- Ir5Ru3 [#38]: GGA-PBEsol (remark: doubtful: the k-mesh, or the interpolation on it, may be too coarse) electronic DOS in a window of about ±0.2 eV centered on the Fermi energy 0.945 states/eV per atom
- TaTiSi2 [#123]: PET-OMat-S (machine-learned potential) C44 11.97 GPa, Poisson's ratio from the Hill-averaged bulk and shear moduli 0.362, speed of sound (longitudinal, polycrystalline) 5.166 km s⁻¹, transverse sound velocity vt of the polycrystalline aggregate 2.404 km s⁻¹, elastic-constant Debye temperature TD 314.5 K
- PdPtCo6 [#123]: EAM (force field) volume per atom 12.1 Å³/atom
- ordered WSe1.75S0.25 [#8], shear strain of +1.5% between the [001] and [010] directions: GFN1-xTB (tight binding) hole effective mass (harmonic mean over directions) 1.162 m0